DFT results

## Ru2Al3 (space group I4/mmm, No. 139), germanium diffusing by the vacancy mechanism, starting from Ge on Ru's site and a vacancy of Ru, whose lowest pair has Ge moved to Al's site
PBEsol on r2SCAN geometries results
remark: not checked against measurements; the host rearranges differently round the pair and the lone vacancy
binding energy of the solute–vacancy pair (positive values mean binding): 0.70 eV

## HfC (space group Fm-3m, No. 225), tungsten diffusing by the vacancy mechanism, on Hf's site, paired with a vacancy of Hf
optB86b-vdW on r2SCAN geometries results
remark: not checked against measurements
binding energy of the solute–vacancy pair (positive values mean binding): 0.65 eV

## PtAl2 (space group Fm-3m, No. 225), tungsten diffusing by the vacancy mechanism, on Al's site, paired with a vacancy of Al
PBEsol on r2SCAN geometries results
remark: not checked against measurements
binding energy of the solute–vacancy pair (positive values mean binding): 0.02 eV

## Mo3Al (space group Pm-3n, No. 223), palladium diffusing by the vacancy mechanism, on Mo's site, paired with a vacancy of Mo
PBEsol on r2SCAN geometries results
remark: not checked against measurements
binding energy of the solute–vacancy pair (positive values mean binding): 1.00 eV